Formula	Case	Method	Remark	Result
stannite copper cadmium germanium selenide	-	HSE06	-	computed gap between the highest occupied and lowest unoccupied levels 0.849 eV
titanium dioxide-II	potassium dopant on a titanium site, site fraction 1/8	MS-B86bl	doubtful: it includes the strain energy of another functional's geometry	substitutional energy 10.52 eV